First-principles data

r2SCAN run on AuNNi₂Zn (P4/mmm, #123) finished: calculated density = 11.21 g cm⁻³, mean nearest-neighbor separation = 2.082 angstrom, unit cell dimension a = 3.805 angstrom, c lattice constant = 4.026 angstrom, mean bond length between the Zn site and its 2 nearest neighbours = 2.013 angstrom
r2SCAN run on Li4AgI5 (R3m) finished: calculated density = 3.817 g cm⁻³, mean nearest-neighbor separation = 2.782 angstrom, unit cell dimension a = 4.565 angstrom, c lattice constant = 55.70 angstrom, mean bond length between the I site and its 4 nearest neighbours = 2.792 angstrom
PBEsol run on Zr2WIn (P4/mmm) finished: calculated density = 10.04 g cm⁻³, mean nearest-neighbor separation = 2.916 angstrom, unit cell dimension a = 3.444 angstrom, c lattice constant = 6.708 angstrom, mean bond length between the Zr site and its 9 nearest neighbours = 2.969 angstrom
r2SCAN run on CuMgNiY (F-43m, #216) finished: calculated density = 5.623 g cm⁻³, mean nearest-neighbor separation = 2.827 angstrom, unit cell dimension a = 6.528 angstrom, mean bond length between the Y site and its 8 nearest neighbours = 2.827 angstrom
r2SCAN run on AgC₂K (P4/mmm, #123) finished: calculated density = 2.965 g cm⁻³, mean nearest-neighbor separation = 1.895 angstrom, average distance from Ag to its 2 nearest neighbors = 2.028 angstrom
r2SCAN run on Hf3Ti5In2 (C2) finished: calculated density = 8.502 g cm⁻³, mean nearest-neighbor separation = 2.914 angstrom, unit cell dimension a = 5.151 angstrom, length of lattice vector b = 15.28 angstrom, c lattice constant = 5.150 angstrom, β angle of the conventional unit cell = 104.5 degrees
PBEsol run on CaSnZn (P6₃/mmc, #194) finished: calculated density = 5.233 g cm⁻³, mean nearest-neighbor separation = 2.851 angstrom, unit cell dimension a = 4.557 angstrom, c lattice constant = 7.911 angstrom, mean bond length between the Sn site and its 3 nearest neighbours = 2.631 angstrom
r2SCAN run on BaGa₂In₂SrZn₄ (Amm2, #38) finished: calculated density = 6.180 g cm⁻³, mean nearest-neighbor separation = 2.794 angstrom, unit cell dimension a = 6.426 angstrom, length of lattice vector b = 6.389 angstrom, c lattice constant = 11.20 angstrom, mean bond length between the Zn site and its 8 nearest neighbours = 2.937 angstrom
r2SCAN run on CuF₂O₂Sr₂ (I4/mmm, #139) finished: calculated density = 5.191 g cm⁻³, mean nearest-neighbor separation = 2.233 angstrom, unit cell dimension a = 3.827 angstrom, c lattice constant = 13.49 angstrom, mean bond length between the Sr site and its 9 nearest neighbours = 2.676 angstrom
r2SCAN run on Cd₂OSe (Fdd2, #43) finished: calculated density = 6.158 g cm⁻³, mean nearest-neighbor separation = 2.320 angstrom, unit cell dimension a = 7.932 angstrom, length of lattice vector b = 7.934 angstrom, c lattice constant = 10.96 angstrom, mean bond length between the Cd site and its 2 nearest neighbours = 2.209 angstrom
r2SCAN run on AlAu₅Hf (P4/mmm, #123) finished: calculated density = 15.45 g cm⁻³, mean nearest-neighbor separation = 2.699 angstrom, unit cell dimension a = 4.309 angstrom, c lattice constant = 6.893 angstrom, Au-site bond distance averaged over the first neighbor shell = 2.923 angstrom
r2SCAN run on Al₄Cu₅W (P4/mmm, #123) finished: calculated density = 7.820 g cm⁻³, mean nearest-neighbor separation = 2.545 angstrom, unit cell dimension a = 2.843 angstrom, c lattice constant = 16.02 angstrom, mean bond length between the Cu site and its 8 nearest neighbours = 2.571 angstrom
PBEsol run on Bi₄Lu₄Pd₃Pt (P-43m, #215) finished: calculated density = 12.04 g cm⁻³, mean nearest-neighbor separation = 2.828 angstrom, unit cell dimension a = 6.564 angstrom, mean bond length between the Lu site and its 4 nearest neighbours = 2.842 angstrom
r2SCAN run on AlIn₂N₄Sc (Cm, #8) finished: calculated density = 6.560 g cm⁻³, mean nearest-neighbor separation = 2.169 angstrom, unit cell dimension a = 10.50 angstrom, length of lattice vector b = 3.177 angstrom, c lattice constant = 5.510 angstrom, β angle of the conventional unit cell = 99.98 degrees
r2SCAN run on AsGa₄P₃ (Pmm2, #25) finished: calculated density = 4.449 g cm⁻³, mean nearest-neighbor separation = 2.371 angstrom, unit cell dimension a = 3.892 angstrom, length of lattice vector b = 7.789 angstrom, c lattice constant = 5.499 angstrom, mean bond length between the Ga site and its 4 nearest neighbours = 2.384 angstrom
r2SCAN run on AuBaInPt (R3m, #160) finished: calculated density = 10.01 g cm⁻³, mean nearest-neighbor separation = 2.901 angstrom, unit cell dimension a = 4.707 angstrom, c lattice constant = 16.71 angstrom, mean bond length between the Ba site and its 14 nearest neighbours = 3.653 angstrom
r2SCAN run on COV₂ (R3m, #160) finished: calculated density = 5.955 g cm⁻³, mean nearest-neighbor separation = 2.026 angstrom, unit cell dimension a = 2.859 angstrom, c lattice constant = 15.35 angstrom, mean bond length between the V site and its 6 nearest neighbours = 2.092 angstrom
PBEsol run on InLaNY₂ (P4/mmm, #123) finished: calculated density = 6.386 g cm⁻³, mean nearest-neighbor separation = 2.624 angstrom, unit cell dimension a = 4.808 angstrom, c lattice constant = 5.012 angstrom, average distance from La to its 2 nearest neighbors = 2.506 angstrom, average distance from Y to its 2 nearest neighbors = 2.404 angstrom
r2SCAN run on IrTa₂Ti (P4₂/mmc, #131) finished: calculated density = 15.12 g cm⁻³, mean nearest-neighbor separation = 2.617 angstrom, unit cell dimension a = 5.114 angstrom, c lattice constant = 5.054 angstrom, mean bond length between the Ta site and its 14 nearest neighbours = 2.959 angstrom
r2SCAN run on Si₂TaTi (Pmn2₁, #31) finished: calculated density = 7.959 g cm⁻³, mean nearest-neighbor separation = 2.480 angstrom, unit cell dimension a = 3.691 angstrom, length of lattice vector b = 6.465 angstrom, c lattice constant = 4.984 angstrom, mean bond length between the Ta site and its 7 nearest neighbours = 2.650 angstrom
r2SCAN run on Cu2CdSnTe3S (Cm) finished: calculated density = 5.781 g cm⁻³, mean nearest-neighbor separation = 2.470 angstrom, unit cell dimension a = 8.593 angstrom, length of lattice vector b = 8.616 angstrom, c lattice constant = 7.340 angstrom, β angle of the conventional unit cell = 125.2 degrees
r2SCAN+D3(BJ) run on Pt₂S₂Se₄Ti (Cm, #8) finished: calculated density = 7.247 g cm⁻³, mean nearest-neighbor separation = 2.433 angstrom, unit cell dimension a = 18.20 angstrom, length of lattice vector b = 3.601 angstrom, c lattice constant = 5.719 angstrom, β angle of the conventional unit cell = 90.16 degrees
r2SCAN run on Ag₂Au₂SbSn (R3m, #160) finished: calculated density = 10.35 g cm⁻³, mean nearest-neighbor separation = 2.762 angstrom, unit cell dimension a = 4.468 angstrom, c lattice constant = 23.66 angstrom, mean bond length between the Ag site and its 10 nearest neighbours = 3.034 angstrom
HSE06 run on CuGaO₈W₂ (C2/c, #15) finished: calculated density = 7.976 g cm⁻³, mean nearest-neighbor separation = 1.862 angstrom, unit cell dimension a = 9.294 angstrom, length of lattice vector b = 11.48 angstrom, c lattice constant = 4.911 angstrom, β angle of the conventional unit cell = 90.74 degrees
PBEsol run on Pb2HgSn3S6 (C2/m) finished: calculated density = 6.629 g cm⁻³, unit cell dimension a = 17.69 angstrom, length of lattice vector b = 4.130 angstrom, c lattice constant = 8.291 angstrom, β angle of the conventional unit cell = 105.8 degrees, mean bond length between the Hg site and its 6 nearest neighbours = 2.830 angstrom
r2SCAN run on Ag2LiAsTe2Se2 (C2) finished: calculated density = 5.274 g cm⁻³, mean nearest-neighbor separation = 2.526 angstrom, unit cell dimension a = 8.667 angstrom, length of lattice vector b = 11.67 angstrom, c lattice constant = 6.134 angstrom, β angle of the conventional unit cell = 133.8 degrees
PBEsol run on Br₅Cd₂Cl (C2, #5) finished: calculated density = 3.818 g cm⁻³, mean nearest-neighbor separation = 2.532 angstrom, unit cell dimension a = 12.03 angstrom, length of lattice vector b = 6.126 angstrom, c lattice constant = 9.300 angstrom, β angle of the conventional unit cell = 123.2 degrees
PBEsol run on Ge₂MgO₆Ru (C2/m, #12) finished: calculated density = 5.582 g cm⁻³, mean nearest-neighbor separation = 1.881 angstrom, unit cell dimension a = 9.775 angstrom, length of lattice vector b = 5.187 angstrom, c lattice constant = 4.726 angstrom, β angle of the conventional unit cell = 114.5 degrees
r2SCAN run on CuPt₃ (Pmmm, #47) finished: calculated density = 18.53 g cm⁻³, mean nearest-neighbor separation = 2.688 angstrom, unit cell dimension a = 2.749 angstrom, length of lattice vector b = 3.885 angstrom, c lattice constant = 5.444 angstrom, mean bond length between the Cu site and its 12 nearest neighbours = 2.728 angstrom
r2SCAN run on As₂B₃InSb₂ (Cm, #8) finished: calculated density = 5.856 g cm⁻³, mean nearest-neighbor separation = 2.211 angstrom, unit cell dimension a = 12.34 angstrom, length of lattice vector b = 3.587 angstrom, c lattice constant = 7.010 angstrom, β angle of the conventional unit cell = 98.97 degrees
HSE06 run on Al₃As₄GaIn₂P₂ (Cm, #8) finished: calculated density = 4.311 g cm⁻³, mean nearest-neighbor separation = 2.467 angstrom, unit cell dimension a = 21.20 angstrom, length of lattice vector b = 4.064 angstrom, c lattice constant = 7.032 angstrom, β angle of the conventional unit cell = 109.3 degrees
r2SCAN run on Co₄Mn₃Zn (R-3m, #166) finished: calculated density = 8.249 g cm⁻³, mean nearest-neighbor separation = 2.462 angstrom, unit cell dimension a = 4.049 angstrom, c lattice constant = 19.82 angstrom, Mn-site bond distance averaged over the first neighbor shell = 2.605 angstrom